DFT results

PBEsol+D3(BJ) predicts that a neutral N vacancy (V_N) (site 1 of 3) in Al2In2N3P (space group Pm) (under -2.4% of biaxial strain in the (001) plane (on the ordered crystal's own axes), 32-atom cell, from the pure elements) (remark: doubtful: it includes the strain energy of another functional's geometry) has a formation energy of -1.0 eV.